At the DD-PBE0 on HSE06 geometries level, H(i)-Ta(Zr) in monoclinic ZrO2 (P21/c, #14) (charge +1, spin 1/2, about C1 symmetry, nucleus: Zr with 7 O at 2.05 to 2.28 Å, 3.43 Å from the atom with the most spin) (remark: not checked against measurements; this charge is never the stable one) shows a ⁹¹Zr nuclear quadrupole coupling constant (NQCC) of -25.3 MHz.